the protonolysis reaction HfH3Cl(g) + H2(g) → HfH4(g) + HCl(g) was studied in ωB97X-D3(BJ), where its r(Hf–H) for the bond formed in the first product equals 1.85 Å, its Mayer bond order of the first product's new hafnium–hydrogen bond equals 0.96, its charge on Hf in the first product from Hirshfeld population analysis equals 0.76 e, its interatomic distance R(H-Cl) of the newly created bond in the second product equals 1.28 Å and its Mayer bond order between the newly bonded H and Cl atoms in the second product equals 0.99.